First-principles data

r²SCAN+rVV10 gives Mg2TeS [R3m] (remark: without LO-TO splitting) a highest phonon wavenumber at q = 0 (without LO–TO splitting) of 351 cm^-1.
r2SCAN predicts that In5GaS6 [P21/m] (remark: has imaginary modes; without LO-TO splitting) has a highest phonon wavenumber at q = 0 (without LO–TO splitting) of 342 cm^-1.